{"formula": "orthorhombic CdHg2Mg2S4Se", "sg": "Imm2, #44", "xc": "r²SCAN-L", "remark": "doubtful: it includes the strain energy of another functional's geometry", "enthalpy of mixing ΔH_mix from the Imm2 end members Cd3Mg2S4Se and Hg3Mg2S4Se [meV/atom]": 5.677}